Computed values

With ωB97M-V//ωB97X-D3(BJ), we obtain for gaseous Ir(OH2) (name: aquairidium) (remark: not checked against measurements; a ground state's spin is unsure) an adiabatic ionization energy of 7.08 eV.
Calculations on gaseous Rh(MeCp) (name: (methylcyclopentadienyl)rhodium) with B2GP-PLYP-D3(BJ)//ωB97X-D3(BJ) (remark: not checked against measurements) yield an adiabatic ionization energy of 6.16 eV, a vertical electron affinity of 0.59 eV, an adiabatic electron affinity of 0.62 eV and an anion vertical detachment energy of 0.67 eV.
With ωB97M-V//ωB97X-D3(BJ), we obtain for gaseous GaMe2(CH2SiMe3) (name: dimethyl(trimethylsilylmethyl)gallium) (remark: not checked against measurements) an adiabatic ionization energy of 8.14 eV.
With CCSD(T)//ωB97X-D3(BJ), we obtain for gaseous CHFBrI (name: bromofluoroiodomethane) (remark: not checked against measurements) an adiabatic ionization energy (the cation is rearranged) of 9.73 eV, a vertical electron affinity of 0.05 eV, an adiabatic electron affinity (the anion is in loosely held pieces) of 1.30 eV and an anion vertical detachment energy (the anion is in loosely held pieces) of 3.40 eV.